Within DD-RSH-CAM, an As-for-In substitution (AsIn) in zinc-blende InSb in #216 (remark: an unsure finite-size correction; a charge may not be stable; a lower state may be missing; spin-orbit coupling matters here, and is left out; this method missed its lab check) is found to have a transition level ε(2+/+) measured from the VBM of 0.03 eV and a transition level ε(2+/+) measured down from the CBM of 0.41 eV.

A Ni-for-In substitution (NiIn) in bixbyite In$_{2}$O$_{3}$ in #206 (charge -1, spin 1, on the In site with 6 O at a mean 2.18 Å, about S6 symmetry, nucleus: In with 6 O at 2.11 to 2.25 Å, 3.81 Å from the atom with the most spin, mean of 6 alike) was studied in PBEsol on HSE06 geometries, where its e²Qq/h of ¹¹⁵In equals 128 MHz and its Voronoi spin population of the atom equals 0.003 electrons.

The etch step (*O)2(*S)SiF + HF(g) + HF(g) → (*O)2SiF2 + *SH + HF(g) (HF breaking the Si-S back bond, with a second HF as the proton's relay; S in place of one of the site's O neighbours) on α-cristobalite SiO$_{2}$(101) slab terminated by 4.9 single Si–OH groups per nm² of surface (lateral cell size: 1.63 nm²) was studied in r2SCAN+rVV10, where its zero-point energy correction to the barrier relative to the adsorbed reactant equals -0.13 eV, its zero-point energy correction to the TS energy with respect to the isolated reactants equals 0.03 eV, its ZPE correction to the coadsorption energy of both molecules before reaction equals 0.16 eV and its ΔE$_{ZPE}$ (separated reactants → separated products) equals 0.05 eV.

Within PBE0-D3(BJ), gaseous SnH3(SiMe3) is found to have a total dipole moment of 1.92 D, an energy of the highest occupied molecular orbital of -7.20 eV, a calculated HOMO-LUMO energy gap of 6.84 eV, a ZPE correction to the electronic energy of 343.9 kJ mol⁻¹, a S°_298 of 415 J/(mol K) and a harmonic frequency of the mode with the highest IR intensity of 1907 cm-1.

Within DFT (r2SCAN), interstitial B at the Σ9 (221)[1-10] symmetric tilt grain boundary in CsCl-type NiAl (most stable interstitial site, one solute atom per 0.74 nm²) (remark: not checked against measurements) is found to have a segregation energy referenced to an interstitial site in bulk NiAl (negative values favor segregation) of -1.97 eV.

Within HSE06 ΔSCF on r2SCAN geometries, N on O's site next to a vacancy of O in beta-Ga2O3 in C2/m (charge +1, on the Ga site with 4 O at 1.84 to 1.87 Å, the O site with 4 Ga at 1.87 to 2.08 Å and the O site with 4 Ga at 1.87 to 2.08 Å, atom: O with 4 Ga at 1.89 to 2.06 Å, 2.1 Å from the defect) (remark: such values missed their lab check) is found to have an O 1s BE shift referenced to the same crystallographic site in the pristine host of 0.93 eV and an O 1s core-level shift with respect to the site-averaged pristine bulk value of 0.70 eV.

A vacant O site (VO) in rutile O$_{2}$Sn (charge +1, spin 1/2, about C2v symmetry, nucleus: Sn with 6 O at 2.05 to 2.08 Å, 3.78 Å from the atom with the most spin, mean of 2 alike) was studied in PBEsol on HSE06 geometries, where its Voronoi spin population of the atom equals 0.004 electrons.

The 24 Zn atoms in low-density amorphous InGaZnO$_{4}$ (5.24 g/cm³) (non-defective cell, melt-quench realization 2) was studied in DFT (r2SCAN) (remark: not checked against measurements; a learned potential made the glass), where its site-to-site standard deviation of the initial-state zinc 1s core-level shift equals 0.26 eV, its minimum minus mean Zn 1s binding energy in the initial-state approximation equals -0.55 eV and its highest Zn 1s binding energy shift from the atoms' average in the initial-state approximation equals 0.43 eV.

Within rev-vdW-DF2, inward diffusion of Si at the W(110) surface (1.8 Si atoms/nm², from its most stable site on the surface to that 2.15 to 4.3 Å deep) (remark: not checked against measurements; the saddle leads to a state with a displaced host atom) is found to have a pre-exponential factor at 300 °C of 1.7e+12 s⁻¹.

acetylacetone (enol) adsorbed on chlorinated rutile TiO2(110), with 2.6 terminal Cl and 2.6 bridging Cl per nm² (coverage 0.87 per nm², intact) was studied in RPBE-D3//r2SCAN+rVV10 (remark: not checked against measurements; depends on the slab's thickness), where its adsorption energy, negative when adsorption is favourable equals -1.04 eV.

Within rev-vdW-DF2, the band of the wag of BH2 bonded to two Si (mixed with the antisymmetric Si-B stretch of BH2 bonded to two Si; bend of SiH bonded to B and two Si; one mode per cell) at the reacting site after the step BH3(g) + H* → BH2* + H2(g) (at a surface Si atom) on (2×1) phase of H-covered Si(001) (slab model with a cell area of 2.4 nm²) (remark: not checked against measurements; the product may have lower forms) is found to have an infrared intensity per cell for polarization perpendicular to the surface of 6.8 km/mol.

An O interstitial (O$_{i}$) in monoclinic O$_{2}$Zr (charge state +1, total spin 1/2, approximate point group C1) was studied in r2SCAN on HSE06 geometries (remark: this charge is never the stable one), where its spin population summed over all O atoms equals 1.03 electrons and its spin population summed over all Zr atoms equals -0.03 electrons.

Within ωB97M-V/SMD//B3LYP-D4 with no outer waters, the aqueous equilibrium [Co(H2O)6]³⁺ + F⁻ ⇌ [CoF(H2O)5]²⁺ + H2O (remark: this method missed its lab check; the method's mean absolute error on like measurements is 8.1 log units) is found to have a common logarithm of the equilibrium binding constant at 25 °C of 22.7 and a ΔG°_rxn(25 °C) of -129.5 kJ mol⁻¹.

A Ga atom (bonded to 5 O at 1.83 to 2.16 Å) in amorphous indium gallium zinc oxide with an atomic ratio of In:Ga:Zn = 3:2:1 (non-defective cell, melt-quench realization 1) was studied in DFT (r2SCAN) (remark: such values missed their lab check; a learned potential made the glass; the sign means little, as η is near 1), where its ⁷¹Ga quadrupole coupling C_Q (eQV_zz/h) equals 17.2 MHz and its electric field gradient asymmetry parameter equals 0.96.

Within optB88-vdW//rev-vdW-DF2, AlH$_{2}$(CH$_{3}$) adsorbed on Al$_{3}$Sc(111) exposing both Al and Sc atoms (remark: the same calculation in rev-vdW-DF2 missed its lab check; some starts fell apart, so it may be short-lived) is found to have a surface binding energy of the adsorbate, E$_{b}$ (negative if bound) of -1.92 eV and a formation energy (reference species: Al(s), CH$_{4}$(g), H$_{2}$(g)) of -0.51 eV.

Within HSE06+rVV10 on r2SCAN+rVV10 geometries, one Pd atom on free-standing pristine monolayer 1T-HfSe2 (remark: not checked against measurements; may not be converged) is found to have a permeation barrier across the sheet, referenced to the landing site of 2.17 eV.